TiNi on SiGe(110)
functional: r²SCAN
interfacial energy σ: -0.16 J m⁻²

Zr6FeAl2/GaN(000-1)
functional: r²SCAN
interfacial energy σ: -1.17 J m⁻²

HfIr3/Si(111)
functional: r²SCAN
interfacial energy σ: -0.10 J m⁻²

InBi/InAlP2(001)
functional: r²SCAN
interfacial energy σ: 0.46 J m⁻²

ScCu/ZnTe(110)
functional: r²SCAN
interfacial energy σ: -0.68 J m⁻²

ZrAg on AlN(000-1)
functional: r²SCAN
interfacial energy σ: 2.15 J m⁻²

Hf2Ga/Ge(100)
functional: r²SCAN
interfacial energy σ: 0.17 J m⁻²

PtAl2 on InAs(001)
functional: r²SCAN
interfacial energy σ: 0.98 J m⁻²

NiBi2/Ge(110)
functional: r²SCAN
interfacial energy σ: 0.39 J m⁻²

CoAl/AlP(001)
functional: r²SCAN
interfacial energy σ: 1.46 J m⁻²

ZrPd3/ZnS(001)
functional: r²SCAN
interfacial energy σ: 0.92 J m⁻²

PdSn3/SiGe(100)
functional: r²SCAN
interfacial energy σ: 0.68 J m⁻²